AgV$_{2}$O$_{6}$ (Pbcn) was studied in r²SCAN+U, where its total magnetic moment per atom equals 0.00 Bohr magnetons per atom.
ThAuH (Cmcm) was studied in DFT (r2SCAN), where its total magnetic moment per atom equals 0.00 Bohr magnetons per atom.
Within DFT (r2SCAN), RuIrSb$_{2}$Te$_{2}$ (P2$_{1}$/c) is found to have a total magnetic moment per atom of 0.00 Bohr magnetons per atom.
Within DFT (PBEsol), Cs$_{3}$VTe$_{4}$ (Pnma) is found to have a total magnetic moment per atom of 0.00 Bohr magnetons per atom.
Within DFT (r2SCAN), scheelite-type hafnium germanate is found to have a total magnetic moment per atom of 0.00 Bohr magnetons per atom.
Gd$_{2}$AlO$_{3}$N (I4mm) was studied in DFT (r2SCAN), where its total magnetic moment per atom equals 0.00 Bohr magnetons per atom.
Within DFT (r2SCAN), L12 TiNi$_{3}$ is found to have a total magnetic moment per atom of 0.00 Bohr magnetons per atom.
CdIn$_{2}$GeN$_{4}$ (Pmn2$_{1}$) was studied in hybrid DFT (HSE06), where its total magnetic moment per atom equals 0.00 Bohr magnetons per atom.
PtMoN2 (P-6m2) was studied in DFT (r2SCAN) (remark: the magnetic order is undecided), where its total magnetic moment per atom equals 0.10 Bohr magnetons per atom.
CaNiPd4Zn4 (P4/m) was studied in DFT (r2SCAN), where its total magnetic moment per atom equals 0.00 Bohr magnetons per atom.
Within r²SCAN0, Cs$_{15}$Ca$_{16}$CrI$_{16}$Br$_{32}$ (Fmm2) (remark: the magnetic order is undecided) is found to have a total magnetic moment per atom of 0.06 Bohr magnetons per atom.
Within DFT (PBEsol), TiTaAl$_{2}$ (I4/mmm) is found to have a total magnetic moment per atom of 0.00 Bohr magnetons per atom.
AgNb2F12 (P-1) was studied in r²SCAN+rVV10, where its total magnetic moment per atom equals 0.00 Bohr magnetons per atom.
K$_{4}$Ba$_{8}$SbAs$_{3}$O$_{4}$ (Pm) was studied in r²SCAN+rVV10, where its total magnetic moment per atom equals 0.00 Bohr magnetons per atom.
Within DFT (r2SCAN), Mn$_{3}$N (P4/nmm) is found to have a total magnetic moment per atom of 0.00 Bohr magnetons per atom.
MoReN (Pnnm) was studied in DFT (r2SCAN), where its total magnetic moment per atom equals 0.00 Bohr magnetons per atom.
Within r²SCAN+rVV10, Na$_{2}$Tl$_{4}$Sr$_{9}$O$_{12}$ (C2/m) is found to have a total magnetic moment per atom of 0.00 Bohr magnetons per atom.
BaBe2Sb2 (P-3m1) was studied in r²SCAN+rVV10, where its total magnetic moment per atom equals 0.00 Bohr magnetons per atom.
Within DFT (r2SCAN), Dy6H (P-31m) (remark: 4f moments left out; the magnetic order is undecided) is found to have a total magnetic moment per atom of 0.45 Bohr magnetons per atom.
Within r²SCAN+rVV10, Li7BiS2 (I41/amd) is found to have a total magnetic moment per atom of 0.00 Bohr magnetons per atom.
Fe$_{2}$AlB$_{4}$ (Immm) was studied in DFT (r2SCAN), where its total magnetic moment per atom equals 0.00 Bohr magnetons per atom.
Ta$_{3}$B$_{2}$C$_{2}$ (P-6m2) was studied in DFT (PBEsol), where its total magnetic moment per atom equals 0.00 Bohr magnetons per atom.
Within r²SCAN+rVV10, ZnNiP2S6 (Cc) is found to have a total magnetic moment per atom of 0.00 Bohr magnetons per atom.
Within DFT (r2SCAN), RbTi3N4 (P21/m) is found to have a total magnetic moment per atom of 0.00 Bohr magnetons per atom.